## InGaZnO4 [P2/m], Zn on Ga's site next to Zn on Ga's site, Ga and Zn ordered in rows, charge 0, spin 1, about C2h symmetry
HSE06 results
spin population summed over all Ga atoms: 0.00 electrons
spin population summed over all In atoms: -0.01 electrons
spin population summed over all O atoms: 1.98 electrons
spin population summed over all Zn atoms: 0.03 electrons